Simulation summary

- NaCd₂InSe₄ (No. 121): DFT (r2SCAN) mean atomic volume 30 A^3/atom
- Hf3Ir2Cu (P4/mmm): DFT (PBEsol) mean atomic volume 17 A^3/atom
- Sn5PbC4Ge2 (P1): DFT (PBEsol) mean atomic volume 20 A^3/atom
- Fe2PdPt (I-4m2): DFT (r2SCAN) mean atomic volume 14 A^3/atom